Simulation summary

Task: estimate the r2SCAN ΔSCF on r2SCAN+rVV10 geometries result for a C atom (bonded to 3 H and C; one of 3 alike) of intact adsorbed AlEt3 on OH-terminated α-quartz SiO2(0001) with 9.7 OH nm⁻² as geminal silanols (at a coverage of 0.70/nm²) (remark: its lab check passed, but had no case like this).
Answer: C 1s binding energy (referenced to the vacuum level of the adsorbate-free surface, calibrated to one measured line) 289.46 eV